At the LAK on r2SCAN geometries level, an O atom (bonded to 3 Ga; 2.65 Å from the defect) at an O vacancy (charge +2; the missing O was bonded to 2 Ga and 1 Zn; nearest metals Zn at 1.6 Å, Ga at 2.3 Å, Ga at 2.3 Å, Ga at 2.6 Å and Ga at 3.2 Å) in InGaZnO4 with an amorphous structure (remark: such values missed their lab check; a learned potential made the glass) shows a ¹⁷O NMR quadrupolar coupling parameter C_Q of 4.30 MHz.